Computed values

formula  space group  functional  E_ads(N) from RPBE [eV]
Bi3La12PdSe8  C2/m  RPBE  -0.74